Computed values

tantalum mononitride [#187], Fe solute, chemical-potential range limited by precipitation of the pure elements or by vacancies forming spontaneously, without other compounds as competing phases / optB86b-vdW on r2SCAN geometries (remark: not checked against measurements; this route is in doubt) / equilibrium activation energy of diffusion as an interstitial, from its most stable site (Ta-rich): 7.89 eV / equilibrium activation energy of diffusion as an interstitial, from its most stable site (N-rich): 10.56 eV